Calculated properties

When Cd$_3$BeTe$_4$ in I-42m, #121 is calculated with r2SCAN+rVV10, the mean Bader basin volume (Cd) is 24.2 Å³, the mean Bader basin volume (Be) is 3.1 Å³ and the mean Bader basin volume (Te) is 43.2 Å³.

When MgPd$_2$Al in Fm-3m, #225 is calculated with r²SCAN, the mean Bader basin volume (Mg) is 5.1 Å³, the mean Bader basin volume (Pd) is 22.9 Å³ and the mean Bader basin volume (Al) is 8.3 Å³.

When lithium aluminum selenide in Pna2$_1$, #33 is calculated with r²SCAN, the mean Bader basin volume (Li) is 3.9 Å³, the mean Bader basin volume (Al) is 6.2 Å³ and the mean Bader basin volume (Se) is 41.5 Å³.

We ran r²SCAN on MgTi$_4$Se$_8$ in R-3m, #166 and found that its mean Bader basin volume (Mg) is 6.1 Å³, its mean Bader basin volume (Ti) is 9.9 Å³ and its mean Bader basin volume (Se) is 30.7 Å³.

We ran r²SCAN on Sc4Pd5Cu in P4/mmm and found that its mean Bader basin volume (Sc) is 10.6 Å³, its mean Bader basin volume (Pd) is 22.6 Å³ and its mean Bader basin volume (Cu) is 12.8 Å³.

When Y$_3$Ga$_2$Al$_7$ in Cmmm, #65 is calculated with r²SCAN, the mean Bader basin volume (Y) is 16.7 Å³, the mean Bader basin volume (Ga) is 28.9 Å³ and the mean Bader basin volume (Al) is 17.4 Å³.

We ran r²SCAN on Ba$_2$Cu$_3$Au in Fmmm, #69 and found that its mean Bader basin volume (Ba) is 27.6 Å³, its mean Bader basin volume (Cu) is 22.4 Å³ and its mean Bader basin volume (Au) is 31.1 Å³.

When LiInBr$_2$ in Pnma, #62 is calculated with r2SCAN+rVV10, the mean Bader basin volume (Li) is 3.8 Å³, the mean Bader basin volume (In) is 31.7 Å³ and the mean Bader basin volume (Br) is 36.6 Å³.